DFT results

beta-Si3N4 (P63/m), Hg on Si's site, charge -1, spin 1/2, about Cs symmetry, nucleus: N with 2 Si at 1.68 to 1.69 Å and 1 Hg at 2.16 Å, with the most spin; r2SCAN on HSE06 geometries; quadrupole coupling eQVzz/h of ¹⁴N: 4.35 MHz; net spin on the atom (in its Voronoi cell): 0.420 electrons
wurtzite gallium nitride (P6_3mc, hexagonal), V_N-O_N associate, charge +1, spin 1/2, about Cs symmetry, nucleus: N with 4 Ga at 1.94 Å, 4.83 Å from the atom with the most spin, mean of 2 alike; r2SCAN on HSE06 geometries; quadrupole coupling eQVzz/h of ¹⁴N: 0.37 MHz; net spin on the atom (in its Voronoi cell): 0.043 electrons
wurtzite AlN (P63mc), Li on Al's site next to a vacancy of N, charge -2, spin 1/2, about Cs symmetry, nucleus: N with 4 Al at 1.88 to 1.90 Å, 1.9 Å from the atom with the most spin; PBEsol on HSE06 geometries (remark: the sign means little, as η is near 1); quadrupole coupling eQVzz/h of ¹⁴N: 0.11 MHz
hexagonal boron nitride, V_B-N_B associate, at the measured lattice, charge 0, spin 1/2, about Cs symmetry, nucleus: N with 3 B at 1.44 to 1.49 Å, 2.46 Å from the atom with the most spin; r2SCAN on HSE06 geometries (remark: the sign means little, as η is near 1); quadrupole coupling eQVzz/h of ¹⁴N: 0.20 MHz
C-type yttrium oxide, N_O-Ge_Y associate, charge +1, spin 1/2, on the Y site with 6 O at a mean 2.28 Å, about C1 symmetry, nucleus: N with 1 Ge at 1.86 Å and 3 Y at 2.54 to 2.64 Å, part of the defect and with the most spin; DFT-HSE06 (remark: the sign means little, as η is near 1); quadrupole coupling eQVzz/h of ¹⁴N: -4.93 MHz; field-gradient asymmetry η: 0.96
Si2N2O (Cmc21), N on O's site next to N on O's site, charge +1, spin 1/2, about Cs symmetry, nucleus: N with 1 N at 1.37 Å and 2 Si at 1.84 Å, part of the defect and with the most spin; r2SCAN on HSE06 geometries; quadrupole coupling eQVzz/h of ¹⁴N: 3.74 MHz; net spin on the atom (in its Voronoi cell): 0.493 electrons
ordered Hf0.5Zr0.5O2 (Pc, monoclinic), Sr_Hf-N_O associate, polar orthorhombic phase, Hf and Zr in alternate (001) planes, charge 0, spin 1/2, on the O site with 2 Hf and 1 Zr at a mean 2.11 Å, about C1 symmetry, nucleus: N with 1 O at 1.38 Å, 1 Hf at 2.17 Å, 1 Zr at 2.19 Å and 1 Sr at 2.70 Å, part of the defect and with the most spin; r2SCAN on HSE06 geometries; quadrupole coupling eQVzz/h of ¹⁴N: -6.60 MHz; net spin on the atom (in its Voronoi cell): 0.732 electrons
periclase (magnesium oxide), N_O-Li_Mg associate, charge +3, spin 1/2, about Cs symmetry, nucleus: N with 2 O at 1.36 Å, 1 Li at 1.86 Å and 3 Mg at 2.34 to 2.46 Å, part of the defect and with the most spin; r2SCAN on HSE06 geometries; quadrupole coupling eQVzz/h of ¹⁴N: 5.00 MHz; net spin on the atom (in its Voronoi cell): 0.570 electrons